First-principles data

Q: What does r2SCAN meta-GGA give for W substituting for Al at the (211) twin boundary of θ-CuAl2 (1.36 solute atoms per nm²) (remark: not checked against measurements; may include another fault beside the boundary)?
A: The E_seg at the most stable site vs. the same site type in bulk CuAl2 (negative if bound) is -0.81 eV.